| formula | symmetry | case | method | remark | result |
|---|---|---|---|---|---|
| isolated neutral V–Y atom pair | - | lowest electronic state found, relative to the separated-atom limit | scalar-relativistic ωB97M-V | not checked against measurements | interatomic potential energy U(r) at r = 1.2 Å 45.63 eV; interatomic potential energy U(r) at r = 1.3 Å 28.23 eV; interatomic potential energy U(r) at r = 1.4 Å 17.10 eV; interatomic potential energy U(r) at r = 1.5 Å 10.03 eV; interatomic potential energy U(r) at r = 1.6 Å 5.674 eV; interatomic potential energy U(r) at r = 1.8 Å 1.563 eV |
| wurtzite Al0.75Sc0.25N alloyed with Ga at 33.3% of the cation sites | - | no applied stress, one quasirandom Al20Ga16Sc12N48 supercell, lowest-energy route found for polarity inversion of 48 f.u., path unconstrained | PBEsol | not checked against measurements | activation barrier for ferroelectric switching 79.8 meV per formula unit |
| amorphous In-Ga-Zn oxide (In:Ga:Zn = 5:1:6) | - | Zn atom (bonded to 4 O; 2.89 Å from the defect) at interstitial H (charge -1; as a hydroxyl; nearest metals Zn at 2.4 Å, Zn at 2.5 Å, In at 2.7 Å, Zn at 2.9 Å and Zn at 3.3 Å) | HSE06 on r²SCAN geometries | such values missed their lab check; a learned potential made the glass; it may ionize in a larger cell; metals trap two of the electrons, and in HSE06 such forms are almost never as stable as charge +1 | ⁶⁷Zn quadrupole coupling constant (C_Q) 10.8 MHz |
| Ta2Si | I4/mcm | 0.2 at.% Si-rich | RPBE + dilute-defect thermodynamics | the same calculation in r2SCAN missed its lab check on diffusion in compounds; a lower path may exist | effective activation energy for Si-vacancy-mediated diffusion in the basal plane at 300 °C (formation + migration) 10.47 eV; effective activation energy for diffusion in the basal plane via the Si antisite-vacancy pair at 300 °C (formation + migration) 4.47 eV; effective activation energy for diffusion in the basal plane via the Ta antisite-vacancy pair at 300 °C (formation + migration) 14.83 eV; in-plane (basal) effective diffusion activation energy for interstitial Si at 300 °C, sum of formation and migration energies 5.42 eV |
| surface obtained by adding 6.1 Cl atoms per nm² to bare Cu(111) | - | recoil ejection of Cl from the surface, Cl knocked outward at 0° to the surface normal, no atom higher, 3 Cl-Cu bonds to the substrate, 0.66 nm² supercell at 0 K | r²SCAN molecular dynamics | this method missed its lab check on differences between elements' cohesive energies; from the kinematics of one elastic head-on hit from behind, so not a sputtering threshold | minimum He ion energy needed to transfer the threshold recoil energy 10.0 eV; minimum Ne ion energy needed to transfer the threshold recoil energy 3.94 eV; minimum Ar ion energy needed to transfer the threshold recoil energy 3.66 eV; minimum Kr ion energy needed to transfer the threshold recoil energy 4.36 eV; minimum Xe ion energy needed to transfer the threshold recoil energy 5.44 eV; knock-on threshold (incident electron energy) 55.8 keV |
| Cu2O(100) slab with 5.6 bridge-bonded OH per nm² (native Cu oxide model) | - | reaction O-H* + Ru(EtCp)(NC4H4) → O-Ru(NC4H4)* + EtCpH (Ru(EtCp)(NC4H4) = (ethylcyclopentadienyl)(pyrrolyl)ruthenium), lateral cell area: 1.43 nm² | HSE06-D3(BJ)//r²SCAN+rVV10 | not checked against measurements | reaction energy from the separated reactants to the adsorbed products 0.77 eV; overall reaction energy, separated reactants to separated products 1.48 eV; energy cost of desorbing the volatile by-product 0.70 eV |
| gaseous AcOnBu | - | name: butyl acetate | binary-encounter-Bethe (BEB) theory on Hartree-Fock orbitals with an ωB97M-V threshold | not checked against measurements | Maxwell-averaged electron ionisation rate coefficient ⟨σv⟩ at Te = 2 eV 1.7e-16 m³/s; Maxwell-averaged electron ionisation rate coefficient ⟨σv⟩ at Te = 3 eV 1.8e-15 m³/s; Maxwell-averaged electron ionisation rate coefficient ⟨σv⟩ at Te = 5 eV 1.5e-14 m³/s; Maxwell-averaged electron ionisation rate coefficient ⟨σv⟩ at Te = 10 eV 9.7e-14 m³/s |
| Si at the coincidence interface of Rh(111) with N-terminated TiN(111) | - | one solute atom per 1.00 nm², matched at 16:13 surface cells, rotated by 13.9°, TiN strained by -0.4% and -0.4% | PBEsol | the same calculation in r2SCAN missed its lab check; an idealized interface, with no sites tried inside the TiN | change in Griffith work of interfacial separation per solute atom (Rice-Wang, negative if embrittling), solute on the rhodium fracture surface -0.48 eV |
| amorphous Si3N4, surface groups: 4.3 NH2/nm² + 4.3 NH/nm² | - | reaction C2H3O2* + H2O → AcOH + OH* at a full inhibitor layer of acetic acid (bound by AcOH + NH2* → C2H3O2* + NH3; 4.3 per nm²), 10 Pa gas pressure, 1.16 nm² cell | transition-state theory on optB88-vdW//r²SCAN+rVV10 | r2SCAN+rVV10 missed its lab check on layers' densities and losses; its edge-sharing tetrahedra may be unusually reactive; one patch of a glass that a learned potential made; the slab has a lower form | Arrhenius activation energy for desorption of the gaseous product at 250 °C 0.85 eV; log10(k_des/s⁻¹) of the gaseous product at 250 °C 9.5 |
| atomic O on the Al/Sc-terminated Al3Sc(111) surface | - | the most weakly bound atom of an adsorbed layer of 4.6 O atoms/nm² (4 per cell), with the others left on the surface, most stable site | rev-vdW-DF2 | - | lowest of three vibrational eigenfrequencies with only the O atom free to move 389 cm-1; vibrational wavenumber of O in the frozen host (intermediate mode of three) 426 cm-1; highest of the three O normal-mode frequencies in a rigid host 476 cm-1 |
| InGaZnO4 | P2/m | P_O center, Ga and Zn ordered in rows, charge 0, spin 1/2, on the O site with 2 Ga and 2 Zn at a mean 2.03 Å, about Cs symmetry, nucleus: O with 1 Ga at 1.90 Å and 3 In at 2.18 to 2.24 Å, 3.09 Å from the atom with the most spin, mean of 2 alike | PBEsol on HSE06 geometries | this charge is never the stable one | isotropic ¹⁷O hyperfine constant A_iso -11.0 MHz; b(¹⁷O) in A∥ = a + 2b -3.56 MHz; ¹⁷O CQ -1.61 MHz; Voronoi spin population of the atom 0.025 electrons |
| gaseous OH | - | name: hydroxyl radical | ωB97M-V//ωB97X-D3(BJ) | - | adiabatic electron affinity (AEA) 1.70 eV |
| gas-phase dissociation GeCl(NMe2) → Ge(NMe2) + Cl | - | - | ωB97M-V//ωB97X-D3(BJ) | not checked against measurements | bond dissociation energy D_0 4.21 eV |
| clean CoSi2(111) surface with Si–Co–Si trilayer termination | - | Cl atom (bonded to Ta; Cl-Ta 2.36 Å) of intact adsorbed TaCl5, adsorbed at an areal density of 0.91/nm² | PBEsol ΔSCF on r²SCAN+rVV10 geometries | its lab check passed, but had no case like this; at best metastable, as a reacted form is lower; a charge-transfer final state, so the main line may lie higher | Cl 2p3/2 core-level binding energy relative to EF (calibrated against one experimental peak) 197.84 eV |
| gas-phase dissociative ionization e⁻ + GeCl3(dmp) → GeCl3⁺ + dmp + 2 e⁻ | - | dmp: 3-dimethylaminopropyl | PBE0-D3(BJ)//ωB97X-D3(BJ) | not checked against measurements | 0 K thermochemical threshold energy 11.80 eV |
| Si(001) 2x1 (rest of the surface covered with H) | - | reaction SnH2* → Sn* + H2(g) (elimination from an adsorbed fragment; the group's H leaves with one of its own H atoms) bridging neighbouring atoms of two dimers in one row (Si and Si), periodic cell with a 2.36 nm² cross section | HSE06-D3(BJ)//r²SCAN+rVV10 | its k-points omit Γ, so the gap may be too wide | theoretical initial band gap Eg of the thin slab with its surface states 2.39 eV; ε_HOMO of the starting slab relative to the vacuum level -5.57 eV; E_LUMO of the slab vs. vacuum (before the step) -3.18 eV; theoretical thin-slab band gap including surface states at the transition state 2.08 eV; theoretical final-state band gap Eg of the thin slab (with surface states, without any gas-phase product) 1.61 eV; E_HOMO (slab, vs. vacuum, after reaction, any gas product removed) -5.12 eV |
| N in place of one Ru atom 0.8 Å below the stepped Ru(10-15) surface | - | N relaxes off the site | BEEF-vdW on rescaled rev-vdW-DF2 geometries | the same calculation in rev-vdW-DF2 missed its lab check on pure metals; metastable, as a structure with a displaced host atom lies over 1 eV lower | formation energy of substitutional N at the Ru site relative to NH3(g) − 3/2 H2(g) and Ru(s) 1.91 eV; energy change on moving the impurity to this site from an equivalent site 3.9 Å below the surface -1.85 eV |
| elementary step Rh(PF3)4* → Rh(PF3)3* + PF3* on Si-terminated RhSi(011) in the MnP structure (b < a < c setting) | - | - | RPBE//rev-vdW-DF2 | this method puts whole depositions too far uphill | ΔE of reaction with adsorbates at infinite separation -2.32 eV |
| rocksalt-structured AlN with 8.33% of its cation sites taken by B and 8.33% by Lu | - | 0 GPa, Al40B4Lu4N48 quasirandom supercell, single configuration | r²SCAN+rVV10 | - | V per cation 17.57 Å3 |
| Mg-Ta co-doped wurtzite AlN with 33.3% Mg and 16.7% Ta on the cation sites | - | 0 GPa, Al24Mg16Ta8N48 quasirandom supercell, single configuration | HSE06 | the same calculation in r2SCAN+rVV10 missed its lab check; functionals disagree widely | electromechanical coupling coefficient k_t² 35.5 % |
| the gas-phase dissociative electron attachment e⁻ + PtOCl → PtO + Cl⁻ | - | - | r²SCAN-D4//ωB97X-D3(BJ) | not checked against measurements; a ground state's spin is unsure | 0 K thermochemical threshold energy -0.05 eV |
| wurtzite Al0.75Sc0.25N alloyed with Gd at 4.17% of the cation sites | - | zero stress, single Al34Sc12Gd2N48 SQS, homogeneous polarization switching via the nonpolar h-BN-like phase | HSE06 on r²SCAN+rVV10 geometries | 4f levels left out | theoretical Eg (at the transition state) 2.93 eV |
| α-cristobalite SiO2(101) surface with 4.9 single silanol groups per nm² | - | N atom (in Cl3H3MoN2; bonded to H, N and Mo) of the adsorbed product of the step O-MoCl4* + N2H4 → O-MoCl3(NHNH2)* + HCl (earlier: MoCl5 binds at O-H and loses Cl as HCl), adsorbed at an areal density of 0.61/nm² | HSE06 ΔSCF on r²SCAN+rVV10 geometries | its lab check passed, but had no case like this; the product may have lower forms | BE(N 1s) relative to E_vac of the surface prior to adsorption (single-line experimental calibration) 406.05 eV |
| the gas-phase dissociative ionization e⁻ + Rh(allyl)(CO) → Rh(allyl) + CO⁺ + 2 e⁻ | - | - | ωB97M-V//ωB97X-D3(BJ) | not checked against measurements | 0 K thermochemical threshold energy 16.02 eV |